{"compound": "a-SiO2", "system": "one Cl2 molecule, in the ring of 9 Si and 9 O forming one cell's limiting constriction, whose centre lies 2.46 Å from the nearest atom of the undistorted network, shortest contact 2.85 Å for Cl···O", "method": "rev-vdW-DF2 on r2SCAN+rVV10 geometries", "remark": "not checked against measurements; a learned potential made the glass", "bottleneck energy of the easiest permeation path through the glass, relative to the permeant in vacuum [eV]": 0.30, "diffusion barrier (highest point on the lowest-barrier path through the glass, relative to the lowest-energy site) [eV]": 0.87}
{"compound": "organosilicate glass (SiCOH) with two methyl groups to three Si (modelled as Si27C18O45H54)", "system": "one H2 molecule, at one cell's bottleneck, in a ring of 11 Si and 11 O atoms, centred 1.8 Å from the nearest atom of the undisturbed glass, closest contact H to O 2.29 Å", "method": "PBE0-D3(BJ) on r2SCAN+rVV10 geometries", "remark": "not checked against measurements; the glass is a bond-switching model; the top is approximate, as no saddle converged", "bottleneck energy of the easiest permeation path through the glass, relative to the permeant in vacuum [eV]": 0.26, "diffusion barrier (highest point on the lowest-barrier path through the glass, relative to the lowest-energy site) [eV]": 0.39}